Calculated properties

We ran r2SCAN ΔSCF on hafnium replacing lanthanum neighboring hafnium replacing lanthanum in hexagonal La₂O₃ [P3̄m1] (charge +2, on the O site with 4 La at 2.37 to 2.45 Å, atom: O with 2 Hf at 2.22 Å, 4 La at 2.66 to 3.25 Å and 3 O at 2.83 to 2.87 Å, 2.2 Å from the defect) (remark: such values missed their lab check) and found that its core-level O 1s binding-energy shift (relative to the same site in the perfect crystal) is 0.96 eV, its core-level O 1s binding-energy shift (relative to the mean over O's sites in the perfect crystal) is 0.70 eV, its initial-state part of the O 1s shift (relative to the same site in the perfect crystal) is 0.72 eV and its final-state (screening) part of the O 1s shift (relative to the same site in the perfect crystal) is 0.24 eV.

We ran LAK on r2SCAN geometries on an O atom (bonded to 4 Zn at 1.95 to 2.07 Å) in amorphous 5:1:6 indium-gallium-zinc oxide (quenched, defect-free, sample ID 5) (remark: such values missed their lab check; a learned potential made the glass) and found that its quadrupole coupling C_Q of ¹⁷O is 1.97 MHz.

We ran DFT-r2SCAN on Ru migration by the interstitial mechanism in Mo3Si [Pm-3n] and found that its Bader charge of Ru (in the lowest state) is -1.64 e, its magnetic moment of Ru (in the lowest state) is 0 μB, its relaxation volume (in the lowest state) is 22.4 Å³, its shortest Ru-Si distance (in the lowest state) is 2.11 Å and its shortest Ru-Mo distance (in the lowest state) is 2.44 Å.

We ran LAK on r2SCAN geometries on an O atom (bonded to 2 In, 1 Ga and 1 Zn at 1.92 to 2.22 Å) in amorphous 3:1:1 indium-gallium-zinc oxide (quenched, defect-free, sample ID 8) (remark: such values missed their lab check; a learned potential made the glass) and found that its quadrupole coupling C_Q of ¹⁷O is 2.90 MHz.

We ran r2SCAN molecular dynamics on the recoil ejection of Hf from the surface of pristine monoclinic HfO₂(1̄11) (PKA: Hf, 6 Hf-O bonds to the surface, depth 0.91 Å below the highest atom, recoil energy 37.87 eV at polar angle 50° from the outward normal, random unblocked azimuth, 1.31 nm² cell, 0 K, single MD trajectory) and found that its gain in potential energy (at 113.16 fs) is 19.64 eV, its gain in potential energy (at 141.49 fs) is 20.12 eV, its gain in potential energy (at 176.2 fs) is 20.83 eV and its gain in potential energy (at 205.92 fs) is 21.37 eV.

We ran r2SCAN+rVV10 on the band of the umbrella of CH3 bonded to C (one mode per cell) at the reacting site after the step (O)2Hf(NEtMe)2* + H2O → (O)2Hf(NEtMe)(OH)* + HNEtMe (earlier: Hf(NEtMe)4 binds at O-H and loses NEtMe as HNEtMe, then the grafted group loses NEtMe as HNEtMe to another O-H) on amorphous SiO2 with 4.1 OH per nm² (1.5 nm² cell) (remark: not checked against measurements; one small patch, and a learned potential made the glass; the product may have lower forms) and found that its infrared intensity (per cell, field normal to the surface) is 5.8 km/mol.

We ran r2SCAN ΔSCF on r2SCAN+rVV10 geometries on a C atom (in a molecule with no bond to the surface; bonded to 3 H and C) of intact adsorbed HexSH on hydroxylated α-Al₂O₃(0001) (15.3 bridging OH/nm²) (0.73 nm⁻² coverage) (remark: its lab check passed, but had no case like this) and found that its core-level C 1s binding energy (from the vacuum level of the adsorbate-free surface, calibrated to one measured line) is 289.48 eV.

We ran DFT-r2SCAN on a Ga atom (bonded to 4 O; 2.88 Å from the defect) at interstitial H (charge -1; as H on metal; nearest metals Zn at 1.6 Å, Ga at 2.9 Å, Zn at 3.0 Å, Zn at 3.2 Å and Ga at 3.4 Å) in non-crystalline Ga-Zn oxide of metal composition Ga:Zn = 1:2 (remark: not checked against measurements; a learned potential made the glass; usually not the lowest form at this charge; without the cell's charged background, about 0.2 eV higher per unit of positive charge; with the core hole its sign may differ) and found that its initial-state Ga 1s binding-energy shift (relative to its element's mean in the defect-free film) is -0.23 eV and its initial-state Ga 1s binding-energy shift (relative to the same atom without the defect) is -0.03 eV.

We ran RPBE on W5Si3 [I4/mcm] (W5Si3-type structure, in tension along [001], other stresses relaxed) (remark: not checked against measurements; in r2SCAN an instability sets in before the peak) and found that its engineering tensile strain at the peak stress is 37.5 %.

When an O atom (bonded to 4 Ga at 1.83 to 2.34 Å) in non-crystalline Ga-Zn oxide of metal composition Ga:Zn = 5:1 (quenched, defect-free, sample ID 8) is calculated with r2SCAN with semicore states (remark: such values missed their lab check; a learned potential made the glass), the quadrupole coupling C_Q of ¹⁷O is -3.72 MHz.

We ran HSE06-D3//r2SCAN+rVV10 on RuCp2 adsorbed on AlN(0001), with OH on three in four of the top Al atoms and H2O on the rest (undissociated, 1.00 molecules/nm²) (remark: not checked against measurements; the slab has an unscreened polarization field; the surface is metastable, as it has a lower form; a bond of the surface opens) and found that its adsorption energy (negative if bound) is -0.61 eV.

When nitrogen replacing oxygen neighboring nitrogen replacing oxygen in rutile SnO₂ (charge +1, spin 1/2, about C1 symmetry, nucleus: O with 3 Sn at 2.06 Å, 3.73 Å from the atom with the most spin) is calculated with r2SCAN on HSE06 geometries (remark: this charge is never the stable one), the quadrupole coupling eQVzz/h of ¹⁷O is 6.42 MHz and the net spin on the atom (in its Voronoi cell) is 0.018 electrons.

We ran r2SCAN+rVV10 on zinc blende GaN co-doped with 4.17% Be and 4.17% Ge on the cation sites (fully relaxed, single Ga₄₄Be₂Ge₂N₄₈ SQS) and found that its effective coordination number of N is 4.0 and its mean bond length of N is 1.933 Å.

We ran DD-r2SCAN on Ge on Ga's site next to Li on Ga's site in wurtzite GaN [P63mc] (net spin 1 μB at charge 0 and 0 μB at charge -1) and found that its transition level above valence band (0/-1) is 1.09 eV and its transition level below conduction band (0/-1) is 2.60 eV.

When an O atom (neighbours In at 2.10 Å (which has 5 O), In at 2.15 Å (6 O), In at 2.23 Å (6 O); 1.64 Å from the defect) at an O vacancy holding one H (charge +1; as H on metal; the missing O was bonded to 4 In; nearest metals In at 2.3 Å, In at 2.4 Å, In at 2.5 Å, In at 2.5 Å and In at 3.0 Å) in a-In₂O₃ is calculated with LAK on r2SCAN geometries (remark: such values missed their lab check; a learned potential made the glass), the quadrupole coupling C_Q of ¹⁷O is 3.19 MHz and the field-gradient asymmetry η is 0.34.

We ran r2SCAN+rVV10 on the reaction Ge-S + NH3 → Ge-NH2 + H-S of one molecule with one Ge-S bond in GeS₂ (amorphous) (one site chosen for a low-lying TS, d(Ge–S) = 2.14 Å, ∠Ge–S–Ge = 100°, 3 S on the attacked Ge, 2 Ge on the leaving S) (remark: this method missed its lab check on reaction energies; a learned potential made the glass; the attacked bond doesn't fully break) and found that its free energy of reaction (each gas at 1 bar, 25 °C) is -0.22 eV, its free energy of reaction (each gas at 1 bar, 400 °C) is 0.38 eV and its free energy of reaction (each gas at 1 bar, 900 °C) is 1.11 eV.

When the etch step (*N)3SiF + Cl(g) → (*N)2SiClF + *N• (Cl• breaking the Si-N back bond, from the Si side) on amorphous Si3N4 with 4.3 F and 4.3 NH per nm² (at a site with one Si that starts bonded to F at 1.58, N at 1.73, N at 1.77 and N at 1.80 Å, whose 1.80 Å bond breaks, 1.16 nm² cell) is calculated with rev-vdW-DF2//r2SCAN+rVV10 (remark: not checked against measurements; one patch of a glass that a learned potential made; one site of one small amorphous model; the surface is metastable, as it has a lower form; without the halogen atom's spin-orbit coupling), the adsorption energy before reaction (negative if bound) is -0.63 eV.

When a C atom (in C8H13Pt; bonded to 3 H and Pt; one of 2 alike) of reacted Pt(MeCp)Me3 (split into C8H13Pt (on Ge) and CH3 (on Ge)) on Ge(100)-p(2×2) (clean, buckled dimers) (0.78 nm⁻² coverage) is calculated with PBEsol ΔSCF on r2SCAN+rVV10 geometries (remark: not checked against measurements; other products may be lower), the core-level C 1s binding-energy shift (relative to C bonded to 3 H and Pt in gaseous Pt(MeCp)Me3) is -0.70 eV.

We ran ωB97M-V//ωB97X-D3(BJ) on the gas-phase reaction Al(CH₃)₂Cl + HBr → Al(CH₃)BrCl + CH₄ and found that its Eckart tunneling factor at the highest transition state (100 °C) is 1.3, its Eckart tunneling factor at the highest transition state (200 °C) is 1.2, its Eckart tunneling factor at the highest transition state (300 °C) is 1.1 and its Eckart tunneling factor at the highest transition state (400 °C) is 1.1.

When the reaction W-O + HCl → W-Cl + H-O of one molecule with one W-O bond in WO₃ (amorphous) (at one 1.69 Å bond picked as typical, with the attacked W bonded to 5 O, and the leaving O to 1 W, before the molecule comes) is calculated with r2SCAN+rVV10 (remark: a learned potential made the glass; its cells are open ones, with large voids), the Bader charge of the attacked W is 2.98 e and the Bader charge of the leaving O is -0.78 e.

We ran DFT-r2SCAN on Si [P63/mmc] (hexagonal-diamond structure, in tension along [2-1-10], other stresses relaxed) and found that its true tensile stress (at 1% tensile strain) is 1.79 GPa, its true tensile stress (at 2.5% tensile strain) is 4.34 GPa, its true tensile stress (at 5% tensile strain) is 8.23 GPa, its true tensile stress (at 7.5% tensile strain) is 11.6 GPa, its true tensile stress (at 10% tensile strain) is 14.4 GPa and its true tensile stress (at 12.5% tensile strain) is 16.7 GPa.

When F on C's site next to Si on C's site in 4H-SiC [P63mc] (4H polytype, charge +1, on the C site with 4 Si at 1.89 Å, atom: F with 2 Si at 1.79 to 1.80 Å, part of the defect) is calculated with HSE06 ΔSCF on r2SCAN geometries (remark: such values missed their lab check, which had only other elements), the core-level F 1s binding-energy shift (relative to F on C's site at charge +1) is 0.06 eV.

When the reaction Hf-O + H2 → Hf-H + H-O of one molecule with one Hf-O bond in HfAl₂O₅ (amorphous) (one representative 2.11 Å bond, the attacked hafnium having 8 O neighbours and the leaving O having 2 Al and 1 Hf neighbours at 106° and 113° from the bond, at the transition state) is calculated with r2SCAN+rVV10 (remark: a learned potential made the glass; other bonds change too; the attacked bond doesn't fully break), the Bader charge of the attacked Hf is 2.59 e, the Bader charge of the leaving O is -1.48 e, the Bader charge of the molecule's attacking H is -0.47 e and the Bader charge of the transferred H is 0.49 e.

When gaseous In(vinyl) (name: vinylindium) is calculated with G0W0@ωB97X-D3(BJ)//ωB97X-D3(BJ), the binding energy of occupied level 1 (counted from the highest, with levels of like energy grouped) is 7.8 eV.